Calculated properties

Within DFT-r2SCAN, a free-standing (001) slab, 3.08 nm thick, of Pt2Si (space group I4/mmm) (21 atomic layers, both faces Si-terminated) is found to have a relaxed interlayer spacing (layers 1 and 2 from the top) of 1.399 Å, a relaxed interlayer spacing (layers 2 and 3 from the top) of 1.514 Å and a relaxed interlayer spacing (layers 3 and 4 from the top) of 1.510 Å.